DFT results

Al₂Si₂O₇ (space group P2₁/c, monoclinic), (100) face
functional: r²SCAN
IP: 8.43 eV

Ga₂AsTe (space group P3̄m1, trigonal), (0001) face
functional: r2SCAN+rVV10
IP: 4.89 eV

Mg2PdO4 (space group Cmmm), (201) surface
functional: r2SCAN+rVV10
IP: 5.78 eV

PbGdFeTiO6 (space group P21), (001) surface
functional: r²SCAN
IP: 4.68 eV